DFT results

Calculations on Sr4SbSe2Cl (I4/mmm) with r²SCAN+rVV10 yield a nearest neighbours (Sr–Cl) of 3.17 Å, a nearest neighbours (Sr–Sb) of 3.17 Å and a nearest neighbours (Sr–Se) of 3.17 Å. Calculations on Cs4ThSe4 (C2/m) with r²SCAN+rVV10 yield a nearest neighbours (Th–Se) of 2.86 Å and a nearest neighbours (Cs–Se) of 3.40 Å. With r²SCAN+rVV10, we obtain for SmGaSb2 (C222_1) a nearest neighbours (Ga–Ga) of 2.53 Å, a nearest neighbours (Ga–Sb) of 2.73 Å, a nearest neighbours (Sb–Sb) of 3.05 Å and a nearest neighbours (Sm–Sb) of 3.22 Å. Calculations on Ti4GeSb7 (Pm) with r²SCAN yield a nearest neighbours (Ti–Ge) of 2.72 Å, a nearest neighbours (Ge–Sb) of 2.77 Å and a nearest neighbours (Ti–Sb) of 2.82 Å. Calculations on KCoFe2Cl8 (P1) with r²SCAN+U+rVV10 yield a nearest neighbours (Fe–Cl) of 2.18 Å, a nearest neighbours (Co–Cl) of 2.36 Å and a nearest neighbours (K–Cl) of 3.07 Å. Calculations on Ti12Al3Sn (Pmmm) with r²SCAN yield a nearest neighbours (Ti–Ti) of 2.55 Å, a nearest neighbours (Ti–Al) of 2.84 Å and a nearest neighbours (Ti–Sn) of 2.91 Å. Calculations on CaCoNb2N4 (Cmcm) with r²SCAN yield a nearest neighbours (Co–N) of 1.90 Å, a nearest neighbours (Nb–N) of 2.03 Å and a nearest neighbours (Ca–N) of 2.36 Å. With r²SCAN+rVV10, we obtain for Tl3Cr2NpSe6 (C2/m) a nearest neighbours (Cr–Se) of 2.58 Å, a nearest neighbours (Np–Se) of 2.84 Å and a nearest neighbours (Tl–Se) of 3.17 Å. Calculations on Fr4RbHg3F12 (Im-3m) with r²SCAN yield a nearest neighbours (Hg–F) of 2.10 Å, a nearest neighbours (Rb–F) of 2.62 Å and a nearest neighbours (Fr–F) of 3.33 Å. With r²SCAN, we obtain for RhAu6Zn12 (R-3m) a nearest neighbours (Rh–Zn) of 2.52 Å and a nearest neighbours (Au–Zn) of 2.59 Å. Calculations on YMnB4 (Pbam) with r²SCAN yield a nearest neighbours (B–B) of 1.71 Å, a nearest neighbours (Mn–B) of 2.24 Å and a nearest neighbours (Y–B) of 2.60 Å. With r²SCAN, we obtain for Zn3Ga5 (R-3m) a nearest neighbours (Ga–Ga) of 2.68 Å and a nearest neighbours (Zn–Ga) of 2.68 Å. Calculations on Cr2Ti5O13 (P-1) with r²SCAN+U yield a nearest neighbours (Ti–O) of 1.87 Å and a nearest neighbours (Cr–O) of 1.93 Å. Calculations on Ti4Ta3 (P21/m) with r²SCAN yield a nearest neighbours (Ta–Ta) of 2.79 Å and a nearest neighbours (Ti–Ti) of 2.79 Å. Calculations on CsOsIrP2 (I-4m2) with r²SCAN yield a nearest neighbours (Ir–P) of 2.33 Å, a nearest neighbours (Os–P) of 2.33 Å and a nearest neighbours (Cs–P) of 3.68 Å. With r²SCAN, we obtain for Mn2PdS4 (Fd-3m) a nearest neighbours (Pd–S) of 2.34 Å and a nearest neighbours (Mn–S) of 2.40 Å. Calculations on Sn3TeS8 (R-3m) with r²SCAN+rVV10 yield a nearest neighbours (Sn–S) of 2.58 Å and a nearest neighbours (Te–S) of 2.66 Å. Calculations on Ti3Ag4 (I4/mmm) with r²SCAN yield a nearest neighbours (Ti–Ag) of 2.79 Å. With r²SCAN, we obtain for Fe13Co3 (P4/mmm) a nearest neighbours (Fe–Co) of 2.45 Å and a nearest neighbours (Fe–Fe) of 2.46 Å. Calculations on Nb2Mn12P7 (P-6) with r²SCAN yield a nearest neighbours (Mn–P) of 2.28 Å and a nearest neighbours (Nb–P) of 2.70 Å. With r²SCAN, we obtain for Pu2Cl2F3 (C2/m) a nearest neighbours (Pu–F) of 2.42 Å and a nearest neighbours (Pu–Cl) of 2.92 Å. Calculations on RbCO (I4/mmm) with r²SCAN yield a nearest neighbours (C–C) of 1.23 Å, a nearest neighbours (C–O) of 1.30 Å and a nearest neighbours (Rb–O) of 2.78 Å. Calculations on C17H16ClN2O2P (P-1) with r²SCAN+rVV10 yield a nearest neighbours (H–N) of 1.02 Å, a nearest neighbours (C–H) of 1.08 Å, a nearest neighbours (C–N) of 1.32 Å, a nearest neighbours (C–C) of 1.37 Å, a nearest neighbours (P–O) of 1.51 Å and a nearest neighbours (C–Cl) of 1.72 Å. Calculations on La8CO4N3 (R-3m) with r²SCAN yield a nearest neighbours (La–N) of 2.60 Å, a nearest neighbours (La–C) of 2.62 Å and a nearest neighbours (La–O) of 2.64 Å.